Computed values

* TiRu2 (Cmmm): DFT-PBEsol density 9.852 g/cc, average nearest-neighbor distance ⟨dNN⟩ 2.624 Å, unit-cell parameter a 3.872 Å, cell length b 11.84 Å, unit-cell parameter c 3.678 Å, Ru–neighbour distance averaged over the 12 closest atoms 2.702 Å
* Pt5Sn (Cmmm): r2SCAN+SOC electronic DOS in a window of about ±0.4 eV centered on the Fermi energy 0.722 states/eV per atom
* AgAuCuIn (P2₁/m), SL with (m, n) = (2, 2): DFT-PBEsol volume per atom 17 Å3/atom
* ordered NdCd₀.₅Hg₀.₅ (P4/mmm), SL with (m, n) = (1, 1): DFT-PBEsol magnetic moment 1.9 Bohr magnetons per atom
* Ag₃Cu₃Ti₂ (Pmm2), SL with (m, n) = (1, 1): DFT-PBEsol electronic DOS in a window of about ±0.4 eV centered on the Fermi energy 0.645 states/eV per atom
* CaCuLaSe₃ (P2₁/m): DFT-HSE06 volume per atom 26 Å3/atom
* VMoB3 (Amm2), 1 + 1 superlattice: MACE-MPA-0 (machine-learned potential) volume per atom 9 Å3/atom
* TiW (Pm-3m): r2SCAN+SOC volume per atom 16 Å3/atom
* Ge₂NiSnSr (I4mm): DFT-r2SCAN electronic DOS in a window of about ±0.4 eV centered on the Fermi energy 0.353 states/eV per atom
* Ca₃OSn₂Sr₃ (P3̄m1), SL with (m, n) = (2, 2): MACE-MPA-0 (machine-learned potential) compression modulus 32 GPa
* CCa₃Mg (Pm3̄m): DFT-HSE06 volume per atom 28 Å3/atom
* CoMoRhW (Pmmm), SL with (m, n) = (1, 1): DFT-PBEsol computed bandgap 0.0 eV